First-principles data

PBEsol on rescaled r2SCAN geometries gives a free-standing 0.62 nm thick (111) film of nickel silicide (NiSi₂) [Fm3̄m] (6 atomic layers, Si termination top and bottom, bulk-truncated d12(Si–Ni) = 0.78 Å, ordered N adatoms (8 nm⁻²) on the top face only) (remark: this method missed its lab check on elements' work functions) a work function (mean of the top and bottom faces) of 5.64 eV.
rev-vdW-DF2 gives cyclopentadienyl adsorbates on the Al/Rh-terminated RhAl(110) surface (slab area 1.01 × 10⁻¹⁴ cm² per cell) a work function (4.0 per nm²) of 4.19 eV and a mean Bader charge per adsorbate (4.0 per nm²) of -0.47 e.
RPBE on rescaled r2SCAN geometries predicts that a free-standing 3.02 nm thick (0001) film of Os [P63/mmc] (14 atomic layers) (remark: this method missed its lab check on elements' work functions) has a work function of 5.15 eV.
rev-vdW-DF2 predicts that an adsorbed OH layer on Si-terminated h-MoSi₂(101̄1) (slab area 1.07 × 10⁻¹⁴ cm² per cell) (remark: the surface itself rearranges) has a work function (13.1 per nm²) of 4.29 eV, a mean Bader charge per adsorbate (13.1 per nm²) of -0.80 e, a work function (15.0 per nm²) of 3.96 eV and a mean Bader charge per adsorbate (15.0 per nm²) of -0.81 e.
rev-vdW-DF2 gives a layer of atomically adsorbed oxygen on the (131) face of C54 TiSi₂ terminated by Si and Ti (indexed with a < b < c) (slab area 1.11 × 10⁻¹⁴ cm² per cell) a work function (0.9 per nm²) of 4.42 eV, a mean Bader charge per adsorbate (0.9 per nm²) of -1.45 e, a work function (2.7 per nm²) of 4.52 eV, a mean Bader charge per adsorbate (2.7 per nm²) of -1.45 e, a work function (5.4 per nm²) of 4.74 eV and a mean Bader charge per adsorbate (5.4 per nm²) of -1.51 e.
r2SCAN+rVV10 gives pseudomorphic Cu on Au(100) (3 monolayers) a work function of 4.32 eV, a shortest distance from the first layer to substrate Au of 2.64 Å, a Bader charge per atom of the first layer of 0.20 e, a magnitude of the top layer's Hirshfeld spin moment per atom of 0.00 μB and a top layer's d-band centre relative to the Fermi level of -2.34 eV.
rev-vdW-DF2 predicts that CHC adlayer on Si-terminated CoSi₂(111) (slab area 1.12 × 10⁻¹⁴ cm² per cell) (remark: the surface itself rearranges; at best metastable in rev-vdW-DF2; may be far too high, as forms that rebuild the surface were set aside) has a work function (13.5 per nm²) of 3.34 eV and a mean Bader charge per adsorbate (13.5 per nm²) of -1.36 e.
rev-vdW-DF2 predicts that N adlayer on the Rh(211) surface (slab area 1.07 × 10⁻¹⁴ cm² per cell) (remark: the surface itself rearranges; at best metastable in rev-vdW-DF2) has a work function (16.9 per nm²) of 6.09 eV and a mean Bader charge per adsorbate (16.9 per nm²) of -0.68 e.
rev-vdW-DF2 gives an adlayer of acac on Ni-terminated δ-Ni2Si(100) (axes b < a < c) (1.05 nm² cell, acac: acetylacetonate) (remark: a forced packing, past saturation) a work function (4.8 per nm²) of 4.36 eV and a mean Bader charge per adsorbate (4.8 per nm²) of -0.68 e.
rev-vdW-DF2//r2SCAN+rVV10 predicts that Br/TiN(100) with 5.6 Br atoms nm⁻² adsorbed on the originally clean surface (periodic surface cell, 0.71 nm² in area) has a work function of 5.83 eV and a change in work function from the unmodified surface of 2.64 eV.
rev-vdW-DF2 predicts that CH₂CHCHCH₂ on Ir(111) (slab area 1.03 × 10⁻¹⁴ cm² per cell) has a work function (3.9 per nm²) of 4.37 eV and a mean Bader charge per adsorbate (3.9 per nm²) of -0.35 e.
rev-vdW-DF2//r2SCAN+rVV10 gives H adsorbed on clean Cu(111), coverage 13.7 nm⁻² (periodic surface cell, 0.66 nm² in area) (remark: r2SCAN+rVV10 missed its lab check on level shifts) a work function of 5.05 eV and a change in work function from the unmodified surface of -0.01 eV.
r2SCAN+rVV10 predicts that a full inhibitor layer of hexamethyldisilazane (bound by SiMe3(NHSiMe3) → Si2C6H18N* + ½ H2) on clean (0001) surface of ruthenium (inhibitor coverage 1.9 nm⁻² (molecules), 1.57 nm² cell) has a work function of 3.65 eV.
r2SCAN+rVV10 gives pseudomorphic Ta on Pt(110) (3 monolayers) (remark: the program warned about an electronic state; the slab's magnetism may be an artefact) a work function of 3.95 eV, a shortest distance from the first layer to substrate Pt of 2.70 Å, a Bader charge per atom of the first layer of 1.00 e, a magnitude of the top layer's Hirshfeld spin moment per atom of 0.44 μB and a top layer's d-band centre relative to the Fermi level of 0.93 eV.
rev-vdW-DF2 gives OH adlayer on the Co/Si-terminated CoSi(100) surface (slab area 1.17 × 10⁻¹⁴ cm² per cell) a work function (0.9 per nm²) of 4.69 eV, a mean Bader charge per adsorbate (0.9 per nm²) of -0.77 e, a work function (3.4 per nm²) of 4.56 eV, a mean Bader charge per adsorbate (3.4 per nm²) of -0.77 e, a work function (5.1 per nm²) of 4.60 eV and a mean Bader charge per adsorbate (5.1 per nm²) of -0.77 e.
rev-vdW-DF2 gives a layer of adsorbed CH₃O on Ni/Si-terminated NiSi(010) (lattice parameters b < a < c) (slab area 1.16 × 10⁻¹⁴ cm² per cell) a work function (5.2 per nm²) of 3.89 eV, a mean Bader charge per adsorbate (5.2 per nm²) of -0.82 e, a work function (6.9 per nm²) of 3.80 eV and a mean Bader charge per adsorbate (6.9 per nm²) of -0.81 e.
r2SCAN+rVV10 gives a molybdenum film strained to the in-plane lattice constant of bare ZrN(100) (3 ML thick) a work function of 3.85 eV, a shortest distance from the first layer to substrate N of 2.14 Å, a Bader charge per atom of the first layer of -0.04 e, a magnitude of the top layer's Hirshfeld spin moment per atom of 1.16 μB and a top layer's d-band centre relative to the Fermi level of -0.11 eV.
rev-vdW-DF2 gives one Cr atom on a free-standing trigonal-prismatic (1H) NbS₂ monolayer lacking one S atom in the upper face and the S atom directly beneath it (as adsorbed, periodic sheet model with 46 atoms) a work function (on the atom's side) of 5.73 eV.
r2SCAN+rVV10 predicts that single Cu atom on free-standing graphene with a C monovacancy whose 3 edge atoms are substituted by N (as adsorbed, periodic sheet model with 71 atoms) has a work function (on the atom's side) of 3.93 eV.
rev-vdW-DF2 predicts that the CN* adlayer on ε-TaN(101̄1) (N termination) (slab area 1.12 × 10⁻¹⁴ cm² per cell) (remark: lies above a mixture of thinner and denser layers in rev-vdW-DF2) has a work function (8.9 per nm²) of 7.75 eV and a mean Bader charge per adsorbate (8.9 per nm²) of -0.46 e.
rev-vdW-DF2 gives an adlayer of NO on Si-terminated NbSi2(10-12) (1.53 nm² cell) (remark: the surface itself rearranges) a work function (3.9 per nm²) of 5.28 eV, a mean Bader charge per adsorbate (3.9 per nm²) of -1.98 e, a work function (5.2 per nm²) of 5.37 eV and a mean Bader charge per adsorbate (5.2 per nm²) of -1.97 e.
PBEsol on rescaled r2SCAN geometries gives a free-standing 0.59 nm diameter [111] nanowire of PtAl intermetallic [P2₁3] (16-atom Al₈Pt₈ repeat unit) (remark: this method missed its lab check on elements' work functions; partly reconstructed from the ideal cut) a work function of 4.47 eV.
RPBE on rescaled r2SCAN geometries predicts that a free-standing 1.03 nm diameter [100] nanowire of Al [Fm3̄m] (21 atoms per unit cell) (remark: this method missed its lab check on elements' work functions) has a work function of 4.08 eV.
rev-vdW-DF2 gives an adlayer of AlCl on Al/Co-terminated CoAl(110) (0.91 nm² cell) a work function (8.8 per nm²) of 4.91 eV, a mean Bader charge per adsorbate (8.8 per nm²) of 0.85 e, a work function (9.9 per nm²) of 4.94 eV and a mean Bader charge per adsorbate (9.9 per nm²) of 0.77 e.
r2SCAN+rVV10 gives pseudomorphic aluminum on silver (110) (3 ML thick) a work function of 4.17 eV, a shortest distance from the first layer to substrate Ag of 2.72 Å, a Bader charge per atom of the first layer of 0.65 e and a magnitude of the top layer's Hirshfeld spin moment per atom of 0.00 μB.
rev-vdW-DF2//r2SCAN+rVV10 gives O adsorbed on clean Pt(111), coverage 22.5 nm⁻² (periodic surface cell, 0.80 nm² in area) (remark: a rebuilt layer, which a real surface needn't reach; r2SCAN+rVV10 missed its lab check on level shifts; r2SCAN+rVV10's magnetism here may be an artefact) a work function of 6.30 eV and a change in work function from the unmodified surface of 0.37 eV.
rev-vdW-DF2 predicts that Al adlayer on the Mo(321) surface (slab area 1.11 × 10⁻¹⁴ cm² per cell) has a work function (0.9 per nm²) of 4.47 eV, a mean Bader charge per adsorbate (0.9 per nm²) of 0.44 e, a work function (5.4 per nm²) of 4.58 eV, a mean Bader charge per adsorbate (5.4 per nm²) of 0.29 e, a work function (10.8 per nm²) of 4.54 eV and a mean Bader charge per adsorbate (10.8 per nm²) of 0.29 e.
rev-vdW-DF2 predicts that a layer of adsorbed CH₃CH(CH₃)O on the Al-terminated γ-TiAl(110) slab (slab area 1.37 × 10⁻¹⁴ cm² per cell) (remark: the surface itself rearranges; at best metastable in rev-vdW-DF2; may be far too high, as forms that rebuild the surface were set aside) has a work function (8.8 per nm²) of 2.67 eV and a mean Bader charge per adsorbate (8.8 per nm²) of -0.96 e.
rev-vdW-DF2 predicts that an adlayer of atomic H on Al-terminated Al3Ti(110) (1.4 nm² cell) (remark: the surface itself rearranges) has a work function (23.6 per nm²) of 4.57 eV and a mean Bader charge per adsorbate (23.6 per nm²) of -0.79 e.
r2SCAN+rVV10 predicts that a ruthenium film strained to the in-plane lattice constant of fcc Co(110) (3 ML thick) has a work function of 4.71 eV, a shortest distance from the first layer to substrate Co of 2.56 Å, a Bader charge per atom of the first layer of -0.11 e, a magnitude of the top layer's Hirshfeld spin moment per atom of 0.12 μB and a top layer's d-band centre relative to the Fermi level of -1.68 eV.
RPBE on rescaled r2SCAN geometries predicts that a free-standing 0.75 nm diameter [111] nanowire of Nb [Im3̄m] (7 atoms per unit cell) (remark: this method missed its lab check on elements' work functions) has a work function of 3.59 eV.
r2SCAN+rVV10 predicts that pseudomorphic iron on molybdenum (110) (1 ML) has a work function of 4.36 eV, a shortest distance from the first layer to substrate Mo of 2.53 Å, a Bader charge per atom of the first layer of -0.05 e, a magnitude of the top layer's Hirshfeld spin moment per atom of 2.95 μB and a top layer's d-band centre relative to the Fermi level of -1.21 eV.